## SrNi4P2 (001) surface (space group P4_2/mnm), t_film = 7.0 Å
r2SCAN+rVV10 results
surface energy: 1.7 J/m2

## Ir8Rh2Co (001) surface (space group C2/m), t_film = 11.6 Å
BLYP results
remark: doubtful: it includes the strain energy of another functional's geometry
surface energy: 2.2 J/m2